Calculated properties

According to DFT-r2SCAN, a (010)-oriented surface of AlAs₃Ga₂ (Cmc2₁, no. 36) (10.4 Å thick) has a surface energy of 0.67 J/m².

At the DFT-PBE level, a (10-10)-oriented surface of N₃NbTa₂ (P-62m, no. 189) (9.0 Å thick) (remark: doubtful: it includes the strain energy of another functional's geometry) shows a surface energy of 3.28 J/m².

At the DFT-PBEsol level, the (10-10) surface of hcp Ir (P63/mmc) (14.1 Å film) shows a surface energy of 2.70 J/m².

At the PET-OMAD-S (machine-learned potential) level, a (11-20)-oriented surface of IrRu (R-3m, no. 166) (8.1 Å thick) shows a surface energy of 3.22 J/m².

According to DFT (LDA), a (110)-oriented surface of cubic scandium mononitride (11.1 Å thick) (remark: doubtful: it includes the strain energy of another functional's geometry) has a surface energy of 3.16 J/m².

According to MACE-MPA-0 (machine-learned potential), a (110)-oriented surface of L10 AuCu (P4/mmm, no. 123) (4.0 Å thick) has a surface energy of 0.98 J/m².

At the rigid-ion Morse (force field) level, the (100) surface of MgSiO3 (C2/m) (10.3 Å film) shows a surface energy of 1.23 J/m².

According to DFT-PBEsol, the (11-20) surface of AgInTe2 (R-3m) (6.3 Å film) has a surface energy of 0.52 J/m².

According to rigid-ion Morse (force field), a (0001)-oriented surface of α-quartz germanium oxide (P3₂21, no. 154) (9.5 Å thick) has a surface energy of 1.22 J/m².

According to DFT-r2SCAN, a (11-20)-oriented surface of ordered Sn₁.₅Ge₀.₅C (P3m1, no. 156) (7.6 Å thick) has a surface energy of 0.88 J/m².

At the CHGNet 0.3.0 (machine-learned potential) level, the (100) surface of tetragonal BaFe2As2 (I4/mmm) (7.8 Å film) shows a surface energy of 0.41 J/m².

At the SevenNet-l3i5 (machine-learned potential) level, a (100)-oriented surface of Li₃PS₂Se₂ (P-42₁m, no. 113) (12.3 Å thick) shows a surface energy of 0.17 J/m².

According to DFT-r2SCAN, a (0001)-oriented surface of HgSn₃ (P6₃/mmc, no. 194) (11.0 Å thick) (remark: doubtful: it includes the strain energy of another functional's geometry) has a surface energy of 0.30 J/m².

At the DFT-PBE level, the (010) surface of ZrTiO4 (P2/c) (11.0 Å film) shows a surface energy of 1.48 J/m².

According to MS2, a (001)-oriented surface of scandium orthoaluminate perovskite (5.0 Å thick) (remark: doubtful: it includes the strain energy of another functional's geometry) has a surface energy of 1.84 J/m².

According to DFT (LDA), a (110)-oriented surface of purple plague (AuAl₂) (10.7 Å thick) (remark: doubtful: it includes the strain energy of another functional's geometry) has a surface energy of 1.40 J/m².

According to DFT-PBEsol, a (001)-oriented surface of MnP-type platinum monogermanide (Pnma, no. 62) (9.1 Å thick) has a surface energy of 1.37 J/m².

At the DFT-r2SCAN level, a (100)-oriented surface of AsNbSi (P4/nmm, no. 129) (7.0 Å thick) (remark: doubtful: it includes the strain energy of another functional's geometry) shows a surface energy of 1.98 J/m².

At the PET-OMat-S (machine-learned potential) level, a (111)-oriented surface of cuprite dicopper oxide (7.3 Å thick) shows a surface energy of 0.83 J/m².

According to DFT-PBE, a (11-20)-oriented surface of ordered GaAs₀.₅Sb₀.₅ (P3m1, no. 156) (8.4 Å thick) has a surface energy of 0.36 J/m².

At the DFT-PBEsol level, a (11-20)-oriented surface of ordered Mg₀.₅Cd₀.₅Se (P3m1, no. 156) (8.6 Å thick) (remark: doubtful: it includes the strain energy of another functional's geometry) shows a surface energy of 0.37 J/m².

At the DFT-PBEsol level, a (110)-oriented surface of Heusler Ru₂SnTi (8.8 Å thick) shows a surface energy of 2.26 J/m².

According to DFT-PBE, the (010) surface of SnSiO4 (Cmmm) (6.5 Å film) has a surface energy of 0.87 J/m².

At the DFT-r2SCAN level, a (10-10)-oriented surface of NiAs-type vanadium monophosphide (P6₃/mmc, no. 194) (8.0 Å thick) (remark: doubtful: it includes the strain energy of another functional's geometry) shows a surface energy of 1.71 J/m².